First-principles data

ordered Ga0.2Al0.8Sb (Imm2) was studied in r²SCAN, where its Frohlich mass (hole) equals 0.39 m_e and its Frohlich mass (electron) equals 0.19 m_e.